Simulation summary

Crystal & Symmetry & Functional & Remark & Energy of mixing from NbSi2 and TiSi2 in the Cmcm structure [meV/atom] \\
\hline
TiNb3Si8 & Cm & vdW-DF & doubtful: it includes the strain energy of another functional's geometry & 1.898 \\